First-principles data

crystal	system	theory	shortest In-N distance to the leaving ligand in the reactant [Å]	longest In-N distance to the leaving ligand in the reactant [Å]	total Wiberg-Mayer bond order to the leaving ligand	Bader charge on the leaving ligand in the reactant [e]	electronic dissociation energy to unrelaxed fragments [kJ/mol]
gas-phase reaction InMe2(Me-amd) → InMe2 + Me-amd	Me-amd: N,N'-dimethylacetamidinato	PBE0-D3(BJ)	2.226	2.229	0.94	-0.61	380